First-principles data

ordered Sn0.5Ge0.5 in P3m1, #156, +2.4% biaxial strain in the (0001) plane / GGA-PBE / D(E) averaged from about 0.2 eV below to about 0.2 eV above E_F: 0.098 states/eV per atom
Sn6O in P-31m, #162, at 2 GPa / GGA-PBE / D(E) averaged from about 0.2 eV below to about 0.2 eV above E_F: 0.542 states/eV per atom
CoCuAl5 in Cm, +2.4% uniaxial strain along [010], other dimensions held / DFT-LDA / D(E) averaged from about 0.2 eV below to about 0.2 eV above E_F: 0.368 states/eV per atom / strain energy per atom: 5.749 meV atom⁻¹ / axial stress under uniaxial loading (tensile positive): 5.331 GPa
Ti4GeCSn2 in Pm, #6 / GGA-PBE / D(E) averaged from about 0.2 eV below to about 0.2 eV above E_F: 0.718 states/eV per atom
Ni2FeGe in P4/mmm, #123, -1% biaxial strain in the (001) plane / LDA (VWN) (remark: not the ground state) / D(E) averaged from about 0.2 eV below to about 0.2 eV above E_F: 0.845 states/eV per atom / ⟨v_F⟩: 1.758 10⁵ m/s / spin polarization around the Fermi energy: -73.14 % / highest spin magnetic moment among all atomic sites: 1.899 Bohr magnetons
SbNbSe4 in P-6m2, #187 / GGA-PBEsol / D(E) averaged from about 0.2 eV below to about 0.2 eV above E_F: 0.792 states/eV per atom
VTaS5 in Pm, #6 / GGA-PBE / D(E) averaged from about 0.2 eV below to about 0.2 eV above E_F: 0.209 states/eV per atom
NbTi2N3 in Immm, #71, +1.5% uniaxial strain along [100] / GGA-PBE / D(E) averaged from about 0.2 eV below to about 0.2 eV above E_F: 0.441 states/eV per atom / strain energy per atom: 2.455 meV atom⁻¹ / axial stress under uniaxial loading (tensile positive): 5.428 GPa
ScTaN2 in P63/mmc / GGA-PBE / D(E) averaged from about 0.2 eV below to about 0.2 eV above E_F: 0.018 states/eV per atom
MoTaC2 in P4/mmm, #123 / r2SCAN+D3(BJ) / D(E) averaged from about 0.2 eV below to about 0.2 eV above E_F: 0.443 states/eV per atom
NiTiGe2 in Pmn2_1, #31, -2.25% biaxial strain in the (001) plane, other dimensions held / r2SCAN meta-GGA / D(E) averaged from about 0.2 eV below to about 0.2 eV above E_F: 0.350 states/eV per atom / strain energy per atom: 13.19 meV atom⁻¹ / average in-plane normal stress (+ tensile, − compressive): -6.383 GPa
HfC in P63/mmc / WC / D(E) averaged from about 0.2 eV below to about 0.2 eV above E_F: 0.085 states/eV per atom
TiAgAl2 in Fm-3m / RPBE / D(E) averaged from about 0.2 eV below to about 0.2 eV above E_F: 0.824 states/eV per atom / ⟨v_F⟩: 2.862 10⁵ m/s / spin polarization around the Fermi energy: 44.75 % / highest spin magnetic moment among all atomic sites: 0.792 Bohr magnetons
β-AlLi in Fd-3m, #227, -1.5% biaxial strain in the (001) plane / DFT-LDA / D(E) averaged from about 0.2 eV below to about 0.2 eV above E_F: 0.179 states/eV per atom / ⟨v_F⟩: 5.490 10⁵ m/s
Ir2CoNiSi4 in Pm, +3.6% shear strain between [001] and [010] / r2SCAN meta-GGA (remark: doubtful) / D(E) averaged from about 0.2 eV below to about 0.2 eV above E_F: 0.223 states/eV per atom
AlNiRu2 in Fm-3m, #225 / revPBE / D(E) averaged from about 0.2 eV below to about 0.2 eV above E_F: 1.127 states/eV per atom / ⟨v_F⟩: 2.730 10⁵ m/s
Sn4C3Ge in P3m1, #156 / r2SCAN+rVV10+SOC / D(E) averaged from about 0.2 eV below to about 0.2 eV above E_F: 0.227 states/eV per atom
TaWSe2Te2 in P3m1, +3% biaxial strain in the (0001) plane / rev-vdW-DF2 / D(E) averaged from about 0.2 eV below to about 0.2 eV above E_F: 0.524 states/eV per atom / average in-plane normal stress (+ tensile, − compressive): 4.610 GPa
T′-CuLa2O4 in I4/mmm, #139, +0.5% uniaxial strain along [100] / GGA-PBEsol (remark: doubtful) / D(E) averaged from about 0.2 eV below to about 0.2 eV above E_F: 0.134 states/eV per atom
GeSi6C in Pm, #6, +3% biaxial strain in the (010) plane / GGA-PBEsol (remark: doubtful) / D(E) averaged from about 0.2 eV below to about 0.2 eV above E_F: 0.132 states/eV per atom
Pt2Mo-type Ni2V, +2% uniaxial strain along [100], other dimensions held / SCAN / D(E) averaged from about 0.2 eV below to about 0.2 eV above E_F: 0.866 states/eV per atom / ⟨v_F⟩: 3.387 10⁵ m/s
ordered CuTe0.5Se0.5 in P-6m2, #187 / AM05 / D(E) averaged from about 0.2 eV below to about 0.2 eV above E_F: 0.542 states/eV per atom / ⟨v_F⟩: 6.450 10⁵ m/s
rock-salt InN in Fm-3m, #225, at 6 GPa / GGA-PBE / D(E) averaged from about 0.2 eV below to about 0.2 eV above E_F: 0.012 states/eV per atom
CuAl4 in Ccce, on the lattice of PtAl4 / vdW-DF (remark: doubtful: the k-mesh, or the interpolation on it, may be too coarse) / D(E) averaged from about 0.2 eV below to about 0.2 eV above E_F: 0.355 states/eV per atom